{"compound": "rhombohedral ordered MgIn1.5Ga0.5O4", "space_group": "R-3m", "system": "biaxially strained by -1.2% in the (11-20) plane", "method": "r²SCAN", "energy relative to the unstrained cell [meV/atom]": 3.013, "mean in-plane stress, positive in tension [GPa]": -3.312}
{"compound": "monoclinic Rb3BAs2", "space_group": "C2/c", "system": "shear strain of +5.4% between the [001] and [010] directions", "method": "PBEsol", "energy relative to the unstrained cell [meV/atom]": 2.203, "shear stress [GPa]": 0.387}
{"compound": "BeZn3S4", "space_group": "P-43m", "system": "-0.8% uniaxial strain along [001]", "method": "PBEsol", "energy relative to the unstrained cell [meV/atom]": 0.275, "uniaxial stress, positive in tension [GPa]": -0.558}
{"compound": "trigonal Sn2Ge7Si3", "space_group": "P3m1", "system": "shear strain of +1.5% between the [1-100] and [11-20] directions", "method": "r2SCAN+SOC", "energy relative to the unstrained cell [meV/atom]": 0.811, "shear stress [GPa]": 0.728}
{"compound": "orthorhombic ZnCu2SiS2Se2", "space_group": "Fmm2", "system": "-3% biaxial strain in (001), no Poisson relaxation", "method": "r²SCAN", "remark": "doubtful: two programs disagree under PBEsol", "energy relative to the unstrained cell [meV/atom]": 20.58}
{"compound": "SnGe5N8", "space_group": "F-43m", "system": "-1.6% biaxial strain in the (001) plane", "method": "PET-MAD-S 1.6 (machine-learned potential)", "energy relative to the unstrained cell [meV/atom]": 5.865, "mean in-plane stress, positive in tension [GPa]": -5.722}
{"compound": "CsZn4BiAs2", "space_group": "P4/mmm", "system": "+2% uniaxial strain along [001], other dimensions held", "method": "HSE06", "energy relative to the unstrained cell [meV/atom]": 1.373, "uniaxial stress, positive in tension [GPa]": 0.847}
{"compound": "BaMg3La2", "space_group": "P4/mmm", "system": "-4.5% uniaxial strain along [110], other dimensions held", "method": "PET-OMAD-S (machine-learned potential)", "energy relative to the unstrained cell [meV/atom]": 11.62, "uniaxial stress, positive in tension [GPa]": -2.613}
{"compound": "orthorhombic Ga3InNP2As", "space_group": "Pmm2", "system": "biaxially strained by +3% in the (001) plane", "method": "MACE-MPA-0 (machine-learned potential)", "energy relative to the unstrained cell [meV/atom]": 10.72, "mean in-plane stress, positive in tension [GPa]": 2.829}
{"compound": "cinnabar (HgS)", "system": "biaxially strained by +0.8% in the (11-20) plane", "method": "PET-MAD-S 1.6+D3(BJ) (machine-learned potential)", "energy relative to the unstrained cell [meV/atom]": 0.529, "mean in-plane stress, positive in tension [GPa]": 0.429}
{"compound": "orthorhombic ordered Ga0.5Al0.5As0.5Sb0.5", "space_group": "Pmm2", "system": "-1.5% biaxial strain in (001), no Poisson relaxation", "method": "r²SCAN", "energy relative to the unstrained cell [meV/atom]": 5.379, "mean in-plane stress, positive in tension [GPa]": -2.288}
{"compound": "rhombohedral In4Cu2Ni", "space_group": "R-3m", "system": "biaxially strained by +3% in the (0001) plane", "method": "r2SCAN-L", "remark": "doubtful", "energy relative to the unstrained cell [meV/atom]": 8.216}
{"compound": "tetragonal PbCs2Cl2At2", "space_group": "I4/mmm", "system": "uniaxial [110] strain of +1%", "method": "PBEsol", "energy relative to the unstrained cell [meV/atom]": 0.283, "uniaxial stress, positive in tension [GPa]": 0.207}
{"compound": "tetragonal RbFr2H3", "space_group": "I4/mmm", "system": "biaxially strained by -1% in the (100) plane", "method": "r²SCAN", "energy relative to the unstrained cell [meV/atom]": 0.458, "mean in-plane stress, positive in tension [GPa]": -0.231}
{"compound": "trigonal Zn4Cd2S3Se3", "space_group": "P3m1", "system": "biaxially strained by +0.5% in the (10-10) plane", "method": "PET-OMAD-S (machine-learned potential)", "energy relative to the unstrained cell [meV/atom]": 0.363, "mean in-plane stress, positive in tension [GPa]": 0.524}
{"compound": "monoclinic BiSAt", "space_group": "P2_1/m", "system": "uniaxial [100] strain of +3%", "method": "r2SCAN+D3(BJ)", "energy relative to the unstrained cell [meV/atom]": 0.918, "uniaxial stress, positive in tension [GPa]": 0.271}
{"compound": "tetragonal ordered Ge0.5Si0.5C", "space_group": "P-4m2", "system": "biaxially strained by +1% in the (001) plane", "method": "MACE-MPA-0 (machine-learned potential)", "energy relative to the unstrained cell [meV/atom]": 2.302, "mean in-plane stress, positive in tension [GPa]": 3.184}
{"compound": "triclinic CdBeGeS3O", "space_group": "P1", "system": "biaxially strained by -1% in the (010) plane", "method": "MACE-MPA-0 (machine-learned potential)", "energy relative to the unstrained cell [meV/atom]": 1.211, "mean in-plane stress, positive in tension [GPa]": -1.027}
{"compound": "GaNbO4", "space_group": "I-4", "system": "+2% uniaxial strain along [110]", "method": "LDA", "energy relative to the unstrained cell [meV/atom]": 0.927, "uniaxial stress, positive in tension [GPa]": 0.637}
{"compound": "tetragonal ordered In0.25Ga0.5Al0.25Sb", "space_group": "I-4", "system": "uniaxial [110] strain of +1%", "method": "PBEsol", "energy relative to the unstrained cell [meV/atom]": 0.677, "uniaxial stress, positive in tension [GPa]": 0.717}
{"compound": "orthorhombic ordered GaP0.25As0.25Sb0.5", "space_group": "Pmm2", "system": "uniaxial [010] strain of -1.5%", "method": "vdW-DF3-opt2", "energy relative to the unstrained cell [meV/atom]": 1.520, "uniaxial stress, positive in tension [GPa]": -1.079}
{"compound": "3R graphite (C)", "system": "biaxially strained by -2.4% in the (0001) plane", "method": "GFN1-xTB (tight binding)", "energy relative to the unstrained cell [meV/atom]": 49.63, "mean in-plane stress, positive in tension [GPa]": -40.80}
{"compound": "SrCu2Te2", "space_group": "I4/mmm", "system": "-2.4% uniaxial strain along [100]", "method": "PBEsol", "energy relative to the unstrained cell [meV/atom]": 4.131, "uniaxial stress, positive in tension [GPa]": -2.313}
{"compound": "tetragonal ordered Mg0.5Cd0.5PtIn", "space_group": "P-4m2", "system": "biaxially strained by -1% in the (001) plane", "method": "HSEsol", "remark": "doubtful", "energy relative to the unstrained cell [meV/atom]": 0.941}